Computed values

We ran SCAN on Mo4Ru5Al (P4/mmm) and found that its DOS within ~0.2 eV of E_F is 0.904 states/eV per atom.
When ZrPt3 (I4/mmm) is calculated with DFT-PBEsol, the DOS within ~0.2 eV of E_F is 0.444 states/eV per atom, the mean magnitude of the group velocity on the Fermi surface is 4.158 10⁵ m/s, the G_H is 106.2 GPa, the Young's modulus E in the Hill approximation is 278.4 GPa, the elastic stiffness constant C11 is 341.1 GPa and the elastic stiffness constant C12 is 198.5 GPa.
When Nb2CoCu (I4/mmm) (+3% uniaxial strain along [110]) is calculated with DFT-r2SCAN, the DOS within ~0.2 eV of E_F is 0.937 states/eV per atom, the strain energy is 9.056 meV atom⁻¹ and the tension-positive uniaxial stress is 6.054 GPa.
We ran MS-B86bl on PdAuSn4 (P4/mmm) and found that its DOS within ~0.2 eV of E_F is 0.389 states/eV per atom.
When SrCo2O3 (Cmmm) (+1.12% shear strain between [001] and [010]) is calculated with DFT-r2SCAN, the DOS within ~0.2 eV of E_F is 0.410 states/eV per atom, the spin polarization ratio near the Fermi energy is -47.73 %, the strain energy is 0.094 meV atom⁻¹ and the shearing stress is 0.208 GPa.
We ran rSCAN on Ti3Cu (Pm-3m) and found that its DOS within ~0.2 eV of E_F is 1.569 states/eV per atom and its mean magnitude of the group velocity on the Fermi surface is 1.671 10⁵ m/s.
We ran r2SCAN+SOC on WAl5 (R32) (-1% biaxial strain in the (10-10) plane) and found that its DOS within ~0.2 eV of E_F is 0.245 states/eV per atom, its strain energy is 2.969 meV atom⁻¹ and its ⟨σ_∥⟩ (tension positive) is -3.170 GPa.
We ran DFT (LDA) on ZrNi2Ge (P6_3/mmc) (+2.4% biaxial strain in the (0001) plane, other dimensions held) and found that its DOS within ~0.2 eV of E_F is 0.694 states/eV per atom.
When TbPtC2 (Amm2) (+2% uniaxial strain along [100], other dimensions held) is calculated with DFT-r2SCAN (remark: doubtful: the cells may be in different spin or electronic states, so their differences needn't come from the stated change), the DOS within ~0.2 eV of E_F is 1.196 states/eV per atom, the mean magnitude of the group velocity on the Fermi surface is 1.013 10⁵ m/s, the spin polarization ratio near the Fermi energy is -84.51 % and the maximum spin magnetic moment on a single atom is 5.682 Bohr magnetons.
When SrCaAu2Pb2 (P-3m1) (on the lattice of SrCaAu2Sn2) is calculated with DFT-PBEsol, the DOS within ~0.2 eV of E_F is 0.304 states/eV per atom.
When ferric selenide (R-3) is calculated with DFT-r2SCAN (remark: doubtful), the DOS within ~0.2 eV of E_F is 0.645 states/eV per atom, the spin polarization ratio near the Fermi energy is -18.40 % and the maximum spin magnetic moment on a single atom is 2.448 Bohr magnetons.
We ran DFT-PBEsol on NbB3 (R-3m) and found that its DOS within ~0.2 eV of E_F is 0.096 states/eV per atom.
When V2CrS4Se2 (P3m1) is calculated with rMS-RPBEl, the DOS within ~0.2 eV of E_F is 0.245 states/eV per atom, the spin polarization ratio near the Fermi energy is -34.68 % and the maximum spin magnetic moment on a single atom is 0.962 Bohr magnetons.
When Ti4VIn3 (I4/mmm) (+2% uniaxial strain along [100]) is calculated with SG4, the DOS within ~0.2 eV of E_F is 0.631 states/eV per atom, the strain energy is 2.158 meV atom⁻¹ and the tension-positive uniaxial stress is 2.045 GPa.
When HfSn2Te6 (C2/m) (-0.5% uniaxial strain along [001]) is calculated with HSE06+D3(BJ) (remark: doubtful), the DOS within ~0.2 eV of E_F is 0.286 states/eV per atom.
We ran OFR2 on bcc tantalum metal and found that its DOS within ~0.2 eV of E_F is 1.341 states/eV per atom, its mean magnitude of the group velocity on the Fermi surface is 5.934 10⁵ m/s and its total-energy difference E − E_Pm-3n is -24.50 meV atom⁻¹.
We ran DFT-r2SCAN on Ba2CuPd3Zn4 (C222) (+2% uniaxial strain along [100]) and found that its DOS within ~0.2 eV of E_F is 0.406 states/eV per atom, its strain energy is 0.899 meV atom⁻¹ and its tension-positive uniaxial stress is 0.726 GPa.
When TiAg2Al (P4/mmm) (on the lattice of TiCu2Al) is calculated with rMS-RPBEl, the DOS within ~0.2 eV of E_F is 0.752 states/eV per atom and the mean magnitude of the group velocity on the Fermi surface is 4.331 10⁵ m/s.
We ran mBEEF on Cu2SnTe3 (Imm2) (at 2 GPa) and found that its DOS within ~0.2 eV of E_F is 0.087 states/eV per atom.
We ran DFT-r2SCAN on RhAl7 (P-6m2) (at 10 GPa) and found that its DOS within ~0.2 eV of E_F is 0.309 states/eV per atom.
When SrMgAg2In2 (P-3m1) (+1% biaxial strain in the (0001) plane) is calculated with DFT-PBEsol, the DOS within ~0.2 eV of E_F is 0.437 states/eV per atom and the ⟨σ_∥⟩ (tension positive) is 1.311 GPa.
When MgZr3Pt2 (P4/mmm) is calculated with DFT-PBEsol, the DOS within ~0.2 eV of E_F is 0.966 states/eV per atom, the G_H is 28.09 GPa, the Young's modulus E in the Hill approximation is 78.51 GPa, the elastic stiffness constant C11 is 163.1 GPa, the elastic stiffness constant C12 is 144.1 GPa and the elastic stiffness constant C13 is 104.2 GPa.
We ran MS2 on FeSi (Pm-3m) (-1.5% uniaxial strain along [001]) and found that its DOS within ~0.2 eV of E_F is 0.086 states/eV per atom, its strain energy is 3.344 meV atom⁻¹ and its tension-positive uniaxial stress is -7.243 GPa.
When Pt3Au (Cmmm) is calculated with DFT-PBEsol, the DOS within ~0.2 eV of E_F is 1.177 states/eV per atom and the mean magnitude of the group velocity on the Fermi surface is 3.919 10⁵ m/s.